| Compound | Symmetry | Functional | AFQMC cohesive energy [eV/atom] | Ratio of the correlation contribution to the total cohesive energy [%] | expt. |
|---|---|---|---|---|---|
| tetragonal Cd2AuGaS4 | I-42m, #121 | AFQMC on cohesion (with the RPA's size correction) | 3.23 | 43 | - |
| rhombohedral LiBe2AlO4 | R-3m, #166 | AFQMC on cohesion (with the RPA's size correction) | 5.90 | 27 | - |
| monoclinic Cu2ZnSiSeS3 | Cm, #8 | AFQMC on cohesion (with the RPA's size correction) | 3.80 | 45 | - |
| rhombohedral ordered Hg0.5Zn0.5O | R-3m, #166 | AFQMC on cohesion (with the RPA's size correction) | 2.83 | 62 | - |
| elpasolite Rb2NaAlF6 | Fm-3m | AFQMC on cohesion (with the RPA's size correction) | 4.63 | 26 | - |
| orthorhombic Li5InO4 | Pmmn, #59 | AFQMC on cohesion (with the RPA's size correction) | 4.11 | 38 | - |
| trigonal Zn2Be3O3Te2 | P321, #150 | AFQMC on cohesion (with the RPA's size correction) | 4.48 | 26 | - |
| SrScIO6 | P312 | AFQMC on cohesion (with the RPA's size correction) | 4.71 | 47 | - |
| cubic K2ScIO6 | Fm-3m, #225 | AFQMC on cohesion (with the RPA's size correction) | 4.22 | 51 | - |
| Mg4ScPS4 | I4/m | AFQMC on cohesion (with the RPA's size correction) | 4.23 | 34 | - |
| monoclinic TiGe2O6 | C2/c, #15 | AFQMC on cohesion (with the RPA's size correction) | 5.51 | 41 | - |
| trigonal BeAl2As2Te | P3m1, #156 | AFQMC on cohesion (with the RPA's size correction) | 3.73 | 39 | - |
| orthorhombic LiZrON | Cmcm, #63 | AFQMC on cohesion (with the RPA's size correction) | 6.19 | 36 | - |
| orthorhombic ZnSnN2 | Pmc2_1, #26 | AFQMC on cohesion (with the RPA's size correction) | 3.75 | 57 | - |
| antifluorite Be2C | - | AFQMC on cohesion (with the RPA's size correction) | 5.18 | 26 | cohesive energy = 5.12 eV per atom (cubic, atomization energy from thermochemical data at 298 K) |
| α-B2O3 | P3_121, #152 | AFQMC on cohesion (with the RPA's size correction) | 6.63 | 26 | cohesive energy = 6.4718 eV per atom (hexagonal, 0 K) |
| cubic K3AlF6 | - | AFQMC on cohesion (with the RPA's size correction) | 4.58 | 26 | - |
| trigonal SrCd2O3 | P-3m1, #164 | AFQMC on cohesion (with the RPA's size correction) | 3.84 | 46 | - |
| rhombohedral BiAlO3 | R3c | AFQMC on cohesion (with the RPA's size correction) | 5.17 | 46 | - |
| WO2 | P63/mmc | AFQMC on cohesion (with the RPA's size correction) | 6.72 | 58 | WO2 (P21/c): cohesive energy = 6.71 eV per atom (heats of formation) |
| monoclinic Sc4ZrO2N4 | C2/m, #12 | AFQMC on cohesion (with the RPA's size correction) | 6.76 | 37 | - |
| ZrOSe | Pnma | AFQMC on cohesion (with the RPA's size correction) | 6.39 | 37 | - |
| monoclinic Y4N2SeS2 | C2/m, #12 | AFQMC on cohesion (with the RPA's size correction) | 6.14 | 31 | - |
| stannite-type Ag2ZnSnS4 | - | AFQMC on cohesion (with the RPA's size correction) | 3.32 | 46 | - |
| tetragonal TlAgMoS4 | I-4, #82 | AFQMC on cohesion (with the RPA's size correction) | 3.81 | 67 | - |
| GeSi | Pmma | AFQMC on cohesion (with the RPA's size correction) | 4.40 | 41 | - |
| scheelite-type SrMoO4 | - | AFQMC on cohesion (with the RPA's size correction) | 5.87 | 49 | - |
| tetragonal HgBeTe2 | P4_2/m, #84 | AFQMC on cohesion (with the RPA's size correction) | 2.42 | 47 | - |
| Cu2CdSiS4 | I-42m | AFQMC on cohesion (with the RPA's size correction) | 3.83 | 45 | - |
| hexagonal HgMoSe2 | P-6m2, #187 | AFQMC on cohesion (with the RPA's size correction) | 3.73 | 90 | - |
| CuAu-type CuInS2 | - | AFQMC on cohesion (with the RPA's size correction) | 3.72 | 45 | - |
| Al5O3N3 | Pmm2 | AFQMC on cohesion (with the RPA's size correction) | 6.00 | 32 | - |